Al2Ti (Cmmm), +4.5% shear deformation between [001] and [010] by PBEsol → calculated band-gap energy 0.00 eV
C17H10N5O8S4 (P-1) by mTASK → calculated band-gap energy 0.82 eV